* Ti4CrGe3 (space group I4/mcm): GGA-PBEsol elastic constant C33 313.1 GPa, elastic constant C44 67.01 GPa, ν (Hill average) 0.284, polycrystalline longitudinal elastic wave velocity v_l 6.414 km s⁻¹, transverse elastic wave velocity in the polycrystal 3.523 km s⁻¹, θ_D from elastic constants 477.3 K
* CaIrSn (space group P4/nmm), (100) surface, 4.4 Å film: MACE-MPA-0 (machine-learned potential) γ_surf 0.78 J/m^2